{"compound": "wurtzite GaN doped with 8.33% Er on the cation sites", "system": "zero stress, one Ga44Er4N48 special quasirandom structure (SQS)", "method": "HSE06", "remark": "the same calculation in r2SCAN+rVV10 missed its lab check", "εxx^∞ (x ⊥ c)": 5.23, "εzz^∞ (z ∥ c)": 5.37}
{"compound": "wurtzite Al0.75Sc0.25N alloyed with Zn and Hf at 4.17% and 4.17% of the cation sites, respectively", "system": "zero stress, one Al32Sc12Hf2Zn2N48 special quasirandom structure (SQS)", "method": "LDA", "remark": "the same calculation in r2SCAN+rVV10 missed its lab check", "εxx^∞ (x ⊥ c)": 5.38, "εzz^∞ (z ∥ c)": 5.68}
{"compound": "wurtzite GaN with Sc on 45.8% of the cation sites", "system": "stress-free, one quasi-random Ga26Sc22N48 cell", "method": "r2SCAN", "remark": "the same calculation in r2SCAN+rVV10 missed its lab check", "εxx^∞ (x ⊥ c)": 5.83, "εzz^∞ (z ∥ c)": 6.03}
{"compound": "O-substituted wurtzite Al0.75Sc0.25N (anion-site fraction 6.25%) with compensating cation vacancies (cation-site fraction 2.08%)", "system": "(0001) growth plane, 0% biaxial strain, disorder represented by a single quasi-random Al35Sc12N45O3 supercell", "method": "LDA", "remark": "the same calculation in r2SCAN+rVV10 missed its lab check", "εxx^∞ (x ⊥ c)": 5.00, "εzz^∞ (z ∥ c)": 5.20}